Simulation summary

- amorphous Nb2O5, reaction Nb-O + NH3 → Nb-NH2 + H-O of one molecule with one Nb-O bond, at one 1.86 Å bond picked for a low product, with the attacked Nb bonded to 5 O, and the leaving O to 2 Nb at an angle of 110° to the bond, before the molecule comes: r2SCAN+rVV10 (remark: a learned potential made the glass) Bader charge of the attacked Nb 2.80 e, Bader charge of the leaving O -1.09 e